Computed values

WCuTlS4 (I-4) | r2SCAN+rVV10 | mass per unit volume 5.78 g/cm³ | signed distance to the hull of all other phases (positive above) 18 meV/atom | crystal binding energy relative to isolated atoms 4.44 eV/atom
PtCs6Te (Amm2) | rev-vdW-DF2 | mass per unit volume 3.83 g/cm³ | signed distance to the hull of all other phases (positive above) 62 meV/atom | density of states at the Fermi level 0.37 per eV per atom
GaI (Fm-3m) | r2SCAN+rVV10 | mass per unit volume 4.75 g/cm³ | crystal binding energy relative to isolated atoms 2.50 eV/atom
Li2PO2N (Aem2) | r²SCAN | mass per unit volume 2.58 g/cm³ | signed distance to the hull of all other phases (positive above) 17 meV/atom | crystal binding energy relative to isolated atoms 4.87 eV/atom
HfPbO4 (P2/c) | r2SCAN+rVV10 | mass per unit volume 9.67 g/cm³ | crystal binding energy relative to isolated atoms 5.95 eV/atom
Hf9Sc2N12 (R-3m) | r²SCAN | mass per unit volume 11.43 g/cm³ | signed distance to the hull of all other phases (positive above) 103 meV/atom | crystal binding energy relative to isolated atoms 7.21 eV/atom | density of states at the Fermi level 0.15 per eV per atom
chalcopyrite CdSiAs2 (I-42d) | r2SCAN+rVV10 | mass per unit volume 5.09 g/cm³ | signed distance to the hull of all other phases (positive above) -48 meV/atom | crystal binding energy relative to isolated atoms 3.26 eV/atom; vs experiment: density = 5.117 g/cm³ (chalcopyrite, X-ray)
Ho2Ni2Bi3Sb (P4mm) | r²SCAN | mass per unit volume 10.67 g/cm³ | signed distance to the hull of all other phases (positive above) 96 meV/atom | density of states at the Fermi level 0.49 per eV per atom
Tc3As7 (Im-3m) | r²SCAN | mass per unit volume 8.07 g/cm³ | signed distance to the hull of all other phases (positive above) 24 meV/atom | crystal binding energy relative to isolated atoms 4.12 eV/atom | density of states at the Fermi level 0.46 per eV per atom
BaHgI (P-3m1), no spin | vdW-DF-cx | mass per unit volume 6.34 g/cm³ | density of states at the Fermi level 0.264 per eV per atom
pyrochlore Ti2Sm2O7 | r²SCAN | mass per unit volume 6.31 g/cm³ | signed distance to the hull of all other phases (positive above) 27 meV/atom
RuNiYGe2 (I-4m2) | r²SCAN | mass per unit volume 7.84 g/cm³ | signed distance to the hull of all other phases (positive above) 26 meV/atom | crystal binding energy relative to isolated atoms 5.25 eV/atom | density of states at the Fermi level 0.45 per eV per atom